Crystal	Space group	Method	Result
orthorhombic Rh$_3$Y$_3$Zn	Cmcm	r2SCAN meta-GGA	average volume of yttrium atoms by Bader partitioning 15.9 Å3; average volume of rhodium atoms by Bader partitioning 25.8 Å3; average volume of zinc atoms by Bader partitioning 16.7 Å3
monoclinic AsSTe$_2$Y$_4$	P2/m	r2SCAN+rVV10	average volume of yttrium atoms by Bader partitioning 16.3 Å3; average volume of arsenic atoms by Bader partitioning 33.1 Å3; average volume of tellurium atoms by Bader partitioning 39.4 Å3; average volume of sulfur atoms by Bader partitioning 28.6 Å3
LaPd2Si	Cmcm	r2SCAN meta-GGA	average volume of lanthanum atoms by Bader partitioning 21.6 Å3; average volume of palladium atoms by Bader partitioning 21.8 Å3; average volume of silicon atoms by Bader partitioning 14.8 Å3
tetragonal CaHf$_2$Pt$_2$	I4/mmm	r2SCAN meta-GGA	average volume of calcium atoms by Bader partitioning 14.9 Å3; average volume of hafnium atoms by Bader partitioning 16.1 Å3; average volume of platinum atoms by Bader partitioning 33.0 Å3
monoclinic MnS$_3$Zr	P2$_1$/m	r2SCAN meta-GGA	average volume of manganese atoms by Bader partitioning 11.4 Å3; average volume of zirconium atoms by Bader partitioning 12.5 Å3; average volume of sulfur atoms by Bader partitioning 23.4 Å3
tetragonal BaCu$_6$P$_4$	I4/mmm	r2SCAN meta-GGA	average volume of barium atoms by Bader partitioning 25.2 Å3; average volume of copper atoms by Bader partitioning 12.3 Å3; average volume of phosphorus atoms by Bader partitioning 19.7 Å3
cubic NTi$_3$Zr$_3$	Fd$\bar{3}$m	r2SCAN meta-GGA	average volume of zirconium atoms by Bader partitioning 18.1 Å3; average volume of titanium atoms by Bader partitioning 18.5 Å3; average volume of nitrogen atoms by Bader partitioning 13.0 Å3
orthorhombic manganese(III) fluoride	Pbam	r2SCAN+U	average volume of manganese atoms by Bader partitioning 7.5 Å3; average volume of fluorine atoms by Bader partitioning 14.9 Å3
orthorhombic Cu$_5$InSc$_6$	Cmmm	r2SCAN meta-GGA	average volume of scandium atoms by Bader partitioning 11.9 Å3; average volume of copper atoms by Bader partitioning 23.1 Å3; average volume of indium atoms by Bader partitioning 28.4 Å3
rhombohedral Cl$_6$K$_2$SbTl	R3	r2SCAN+rVV10	average volume of potassium atoms by Bader partitioning 21.8 Å3; average volume of thallium atoms by Bader partitioning 31.6 Å3; average volume of antimony atoms by Bader partitioning 19.1 Å3; average volume of chlorine atoms by Bader partitioning 35.6 Å3
monoclinic AsRu$_2$SbV$_2$	Pm	r2SCAN meta-GGA	average volume of vanadium atoms by Bader partitioning 11.1 Å3; average volume of ruthenium atoms by Bader partitioning 19.1 Å3; average volume of antimony atoms by Bader partitioning 22.0 Å3; average volume of arsenic atoms by Bader partitioning 19.2 Å3
MgAu3Zn2	P4/mmm	r2SCAN meta-GGA	average volume of magnesium atoms by Bader partitioning 5.6 Å3; average volume of gold atoms by Bader partitioning 22.9 Å3; average volume of zinc atoms by Bader partitioning 11.5 Å3